Simulation summary

| Compound | System | Method | Remark | Log10 of an upper bound on the total one-step unimolecular decomposition rate in s⁻¹ (100 °C) | Log10 of an upper bound on the total one-step unimolecular decomposition rate in s⁻¹ (200 °C) | Log10 of an upper bound on the total one-step unimolecular decomposition rate in s⁻¹ (300 °C) | Log10 of an upper bound on the total one-step unimolecular decomposition rate in s⁻¹ (400 °C) | Temperature at which an upper bound on the total one-step unimolecular decomposition rate reaches 0.01 s⁻¹ [°C] |
|---|---|---|---|---|---|---|---|---|
| gaseous BH2N(CH3)2 | 10 Pa in 100 Pa of N2 | unimolecular rate theory on ωB97M-V//PBE0-D3(BJ) | this method missed its lab check on main-group rates; faster routes may be missing | -32.0 | -21.0 | -13.8 | -8.8 | 620 |
| gaseous cyclo[CH(SiI3)CHCHCHCH] | 10 Pa in 100 Pa of N2 | unimolecular rate theory on CCSD(T)//PBE0-D3(BJ) | the same calculation in ωB97M-V missed its lab check on main-group rates; faster routes may be missing | -20.5 | -11.9 | -6.3 | -2.3 | 410 |
| gaseous WCl5 | 10 Pa partial pressure, N₂ buffer gas at 100 Pa | unimolecular rate theory on ωB97M(2)//PBE0-D3(BJ) | the same calculation in ωB97M-V missed its lab check on main-group rates; spin-orbit coupling is treated only roughly | -20.8 | -12.9 | -7.9 | -4.4 | 500 |
| gaseous Ni(acac)2 | 10 Pa in 100 Pa of N2, acac: acetylacetonate | unimolecular rate theory on ωB97M(2)//PBE0-D3(BJ) | the same calculation in ωB97M-V missed its lab check on main-group rates; the fastest channel needs a change of spin, so may be far slower; a ground state's spin is unsure | -21.8 | -12.4 | -6.2 | -1.9 | 395 |